First-principles data

* a regular Si-Si bond near the interface of Si4O5N2 on Si(001), 1.0 Å into the Si from interface 1, total charge 0, reaction: among the atoms of Si-Si + HCl, a step that breaks Si-Si and Cl-H and forms Si-H, Si-Cl and Si-H: RPBE (remark: one path at one site in one model; a more direct path may be much lower; not checked against measurements) ΔE$_{TS}$ vs. neutral site + HCl(g) 1.70 eV